Computed values

m-HfO2, F-Lu pair (F_i–Lu_Hf)
functional: DFT-HSE06
remark: Lu_Hf–F_i can rearrange into a lower defect; shallow levels aren't counted
lowest stable q: -2 e